wurtzite GaN [P63mc], (Fe_Ga–Li_i) defect complex, charge +1, spin 5/2, about Cs symmetry, nucleus: Ga with 4 N at 1.94 to 1.95 Å, 3.19 Å from the atom with the most spin, mean of 2 alike, the lower in isotropic coupling's size of 2 such by HSE06 (remark: the isotropic part lacks core polarization) → principal value of A(⁶⁹Ga) closest to zero 4.65 MHz, ⁶⁹Ga A-tensor eigenvalue of intermediate magnitude 5.39 MHz, ⁶⁹Ga principal hyperfine coupling constant (largest in magnitude) 8.08 MHz